Computed values

Calculations on HgSbP [I212121] with DFT-r2SCAN yield a density of 7.25 g/cm³, an energy relative to the most stable decomposition products of 83 meV/atom, a cohesive energy Ec of 2.05 eV atom⁻¹ and a DOS at EF of 0.12 per eV per atom.